Computed values

| crystal | symmetry | method | result |
|---|---|---|---|
| AlCsTe2 | Ama2 | r²SCAN | average electron effective mass 0.68 m_e |
| La4Te3SeS3 | C2 | HSE06 | calculated VBM–CBM gap 2.48 eV |